Calculated properties

Within r2SCAN+rVV10, a surface O atom (bonded to 2 Si; 2.2 Å below the surface's top heavy atom; one of 14 alike) of bare α-quartz SiO2(0001), closed by siloxane bridges is found to have an O–Si bond length of 1.62 Å.